Al3Cu2Ir2Ru3 [P-1, #2], neutral antisite Ru on the Ir sublattice (Ru_{Ir}), 30-atom cell, from the pure elements by r2SCAN+SOC (remark: doubtful: it includes the strain energy of another functional's geometry) -> defect formation enthalpy ΔH_f 0.63 eV
AgGaS5Zn3 [P1, #1] by hybrid DFT (HSE06) -> calculated max. energy gap near E_F 2.797 eV, calculated energy of the lowest unoccupied state relative to the highest occupied state 2.797 eV
BrCl5Rb2Ru [I4mm, #107], (100)-oriented surface, 14.1 Å film by HSEsol -> highest spin magnetic moment among all atomic sites 1.544 μ_B
Ca2GaGe4Ni3 [P-4m2, #115] by DFT (r2SCAN) -> lattice parameter a 4.067 Å, lattice parameter c 10.11 Å
CdMgO10Zn8 [Cmmm, #65] by DFT (PBEsol) (remark: doubtful: it relaxed to a cell whose proportions differ from the given one's by over 8%) -> mean atomic volume 10.1 Å³ per atom
Co2PdNi [P-6m2], (11-20) surface, 6.4 Å film by DFT (PBEsol) -> E_surf 2.28 J/m2
GaAlSeS [P3m1] by PET-OMAD-S+D3(BJ) (machine-learned potential) -> c44 13.66 GPa, polycrystalline Poisson's ratio ν (Hill average) 0.282
LaNi6Pt4Y [Immm, #71] by PET-OMat-S (machine-learned potential) -> shear sound speed (polycrystalline) 2.348 km/s, elastic Debye temperature θ_D 310.7 K